DFT results

Am2KCl8 (space group P-1, No. 2) by r2SCAN+rVV10 => net magnetic moment 1.00 μB per atom
Ba3V2O8 (space group R-3m) by r²SCAN => electron density of states mass 5.2 m_e, effective density of conduction states at 300 K 2.9e+20 per cm³, distance to the next conduction band 0.19 eV, hole mass 3.7 m_e, hole density of states mass 5.6 m_e, effective density of valence states at 300 K 3.3e+20 per cm³
In4PtIrBa2 (space group Amm2, No. 38) by r²SCAN => volume 26.6 Å³ per atom
Bi2La6SbSe3 (space group C2/m, No. 12) by r2SCAN+rVV10 => states at the Fermi level 0.46 per eV per atom
C7H14ClN10O6Sm (space group P-1) by r2SCAN+rVV10 => elastic constant (C24) 8.2 GPa, elastic constant (C25) -2.0 GPa, elastic constant (C26) -14.0 GPa, elastic constant (C34) 9.7 GPa, elastic constant (C35) 2.7 GPa, elastic constant (C36) -3.2 GPa
Ba4CN4 (space group Pnma, No. 62) by r²SCAN => electrons per atom (filled shells, Ba 5p) 5.9, band centre from the valence band top (filled shells, Ba 5p) -12.69 eV, electrons per atom (filled shells, C 2p) 2.0, band centre from the valence band top (filled shells, C 2p) -6.45 eV, electrons per atom (filled shells, N 2p) 4.4, band centre from the valence band top (filled shells, N 2p) -2.18 eV
AuNiLa2 (space group Pmc21, No. 26) by r²SCAN => interband ε2 (3 eV) 11, interband ε2 (5 eV) 5.2
Sn4Rh6Sc (space group P-6m2, No. 187) by r²SCAN => interband ε2 (0.5 eV) 56, interband ε2 (0.75 eV) 43, interband ε2 (1 eV) 41, interband ε2 (1.25 eV) 33, interband ε2 (1.5 eV) 26, interband ε2 (2 eV) 19